First-principles data

When Sn4Se2TeS (C2/m) is calculated with PBEsol, the formation energy is -0.39 eV per atom. When Al2Ga2PBi2Sb (C2, #5) is calculated with PBEsol, the formation energy is -0.06 eV per atom.